Computed values

At the r²SCAN level, LaMg₂AuSn (space group I4mm) shows a Mg quadrupolar coupling constant CQ (absolute value) of 4.51 MHz, a highest Mg NQR frequency of 1.35 MHz, an electric field gradient Vzz at Sn of 9.74 ×10²¹ V/m² and a ηQ(Sn) of 0.00.
At the r²SCAN level, Nb₃VMn₄ (space group P4/mmm) shows a plasma energy of 3.98 eV, a root-mean-square Fermi velocity of 4.19 ×10⁵ m/s, a product of resistivity and mean free path of 14.2 ×10⁻¹⁶ Ω m², an ωp,min of 3.09 eV, an ωp,max of 4.35 eV and a best-axis ρλ of 12.7 ×10⁻¹⁶ Ω m².
According to r²SCAN, RuZn₂Al (space group Immm) has a hyperbolic window width of 0.23 eV and an avg. Im ε_inter for λ from 800 to 2500 nm of 7.8.
According to r²SCAN, Remeika phase Ca₃Co₄Sn₁₃ has an electric field gradient Vzz at Ca of 1.71 ×10²¹ V/m², a ηQ(Ca) of 0.00, a Ca quadrupolar coupling constant CQ (absolute value) of 1.68 MHz, a highest Ca NQR frequency of 0.361 MHz, an electric field gradient Vzz at Co of 1.61 ×10²¹ V/m² and a ηQ(Co) of 0.00.
At the r²SCAN level, CaNi₂Si (space group Cmcm) shows a plasma energy of 4.36 eV, a root-mean-square Fermi velocity of 5.79 ×10⁵ m/s, a product of resistivity and mean free path of 15.9 ×10⁻¹⁶ Ω m², an ωp,min of 1.62 eV, an ωp,max of 5.35 eV and a best-axis ρλ of 10.6 ×10⁻¹⁶ Ω m².
At the r²SCAN level, Pt₆ZnBi (space group P4/mmm) shows a ρλ along the worst axis of 23.5 ×10⁻¹⁶ Ω m².
According to r²SCAN+U+rVV10, CsBaFe₂Cl₈ (space group C2/m) has a ΔHf of -1.71 eV per atom.
According to r²SCAN, CuAu₃Zn₆ (space group P2₁/m) has a volume of 14.7 Å³/atom.